Computed values

Compound	Space group	Case	Functional	Remark	Result
Cd5P2I4	Cm	bands: hse06, direction: fastest, kelvin: 300, field: 100, length: 50	ensemble Monte Carlo (on r²SCAN's valleys corrected by HSE06)	-	average electron velocity over the first 50 nm at 100 kV/cm 2.31 10⁷ cm/s; μe along the field (Monte Carlo) 350 cm²/Vs
RuO4	C2/c	-	DFT-HSE06	-	computed direct gap Eg^dir 3.57 eV
CsK3Al4O8	Pca21	temperature: 300	Boltzmann equation in PET-MAD, on a structure that the potential relaxed and DFT didn't	-	off-diagonal fraction κOD/κL at 300 K (phonon Boltzmann transport, MLFF) 51.51 %; fractional four-phonon scattering rate Γ4/Γ_tot of heat-carrying phonons at 300 K from the Boltzmann transport equation (BTE) using an ML interatomic potential 8.7 %; MFP below which phonons contribute 50% of κ_lat at 300 K (ML potential, BTE) 2.0 nm; lattice thermal conductivity κa at 300 K (Boltzmann transport, ML potential) 2.03 W m⁻¹ K⁻¹; lattice thermal conductivity along the b axis at 300 K from the Boltzmann transport equation with a machine-learning potential 1.77 W m⁻¹ K⁻¹; MLIP-based BTE lattice thermal conductivity along c at 300 K 1.98 W m⁻¹ K⁻¹
BiAsO3	P21/c	-	r²SCAN+D4	-	volumetric mass density 7.29 g/cc; signed distance to the hull of all other phases (positive above) -46 meV/atom
Cu4CdZnO8	P2/c	-	phonons at Γ and the response to a field (r²SCAN)	-	relative permittivity εr (static, AMSET input) 19.4; effective polar phonon frequency in energy units 23 meV
TlAgO2	P63/mmc	-	r²SCAN+rVV10	-	enthalpy of formation -0.58 eV per atom
Bi4CuSnIr7Te3Se8	R3	temperature: 300	Boltzmann equation in PET-MAD, on a structure that the potential relaxed and DFT didn't	-	MLIP-BTE ⟨κ_lat⟩ at 300 K 2.72 W m⁻¹ K⁻¹; largest principal value of the lattice thermal conductivity tensor at 300 K (machine learning interatomic potential, phonon BTE) 3.04 W m⁻¹ K⁻¹; κL along the lowest-κ direction at 300 K (MLIP, BTE) 2.55 W m⁻¹ K⁻¹; ratio of largest to smallest principal lattice thermal conductivity at 300 K from the phonon Boltzmann equation with a machine-learnt potential 1.19; orientation-averaged phonon thermal conductivity at 300 K excluding phonon-isotope scattering (BTE with MLIP force constants) 2.73 W m⁻¹ K⁻¹; average fractional linewidth Γ/ω at T = 300 K from the phonon BTE with an ML potential 1.50 %
Ir4Ga5P	Pna21	-	DFT-PBEsol	-	average volume per atom 15.0 Å³ per atom
Fe4CoAlSi4	R3m	-	DFT-r2SCAN	the magnetic order is undecided	magnetization M 0.00 μ_B/atom
CaCu3O4(1 1 1) slab	Pm-3n	-	DFT-r2SCAN	-	surface energy γ 1.26 J/m2
Cs8KYZr3Sb8	C2	-	DFT-HSE06	-	computed Eg 1.06 eV
In3S4	R-3m	-	DFT-PBEsol	-	ωln 11.5 meV; intrinsic London penetration depth 72 nm; ξ0 (clean limit) 582 nm; relative width of the superconducting gap distribution on the Fermi surface 50 %; λ⟨ω²⟩ 136 meV²